Zn₄Ni₃Pt (R3) was studied in WC (remark: doubtful: it includes the strain energy of another functional's geometry), where its formation energy equals -0.2 eV per atom.

Within GGA-PBE, a nanosheet of Ge₂SbAlS₅ (remark: doubtful) is found to have an ionization potential of 4.8 eV.

Within WC, Fe3Pt2Mn (P4/mmm) is found to have a density of states within about 0.2 eV of the Fermi level of 0.673 states/eV per atom, a spin polarisation near the Fermi level of 29.87 % and a largest spin moment on one atom of 3.037 μB.

Pb₂AgAu (Fm-3m) was studied in MACE-MPA-0 (machine-learned potential), where its lowest optical phonon at the zone centre (negative if imaginary) equals 43.82 cm⁻¹.

AlCuCoPt (P4mm) (lattice parameters set to TiCoCuAl values) was studied in r²SCAN, where its net magnetic moment equals 0.4 μB per atom.

Within GGA-PBEsol, TaNbS8 (P422) (remark: without LO-TO splitting) is found to have a highest zone-center phonon frequency of 385 cm⁻¹.

HfS2 (P42/nmc) was studied in MACE-MPA-0 (machine-learned potential), where its volume equals 21 Å³ per atom.

Within AM05, ordered PdNi₃Ge₃.₅Si₀.₅ (Pm) ((001) in-plane biaxial strain of +1%) is found to have a density of states within about 0.4 eV of the Fermi level of 0.310 states/eV per atom.

Within GGA-PBEsol, LuYO3 (P3m1) is found to have a volume of 13 Å³ per atom.

Within r²SCAN, hcp iridium (P6₃/mmc) ((0001) in-plane biaxial strain of +1%) (remark: without LO-TO splitting) is found to have a highest zone-center phonon frequency of 200 cm⁻¹.

Within GGA-PBEsol, a nanosheet of Bi₂Te₃ (bismuth telluride) (biaxial strain ε∥ = +2%) is found to have an electron affinity of 4.7 eV.

Within revPBE+D3, SnSTe (P3m1) is found to have a density of states within about 0.4 eV of the Fermi level of 0.316 states/eV per atom.